DFT results

tetragonal Y2RuNi in P4/mmm, no. 123 | hybrid DFT (HSE06) | density of states within about 0.4 eV of the Fermi energy 0.334 states/eV per atom
tetragonal MnFeSn4 in I422, no. 97, Re_Mn, sublattice concentration 1/4 | PBEsol+DMFT | largest long-lived d-shell local moment in the paramagnetic state 3.002 Bohr magnetons | max. instantaneous d moment 3.273 Bohr magnetons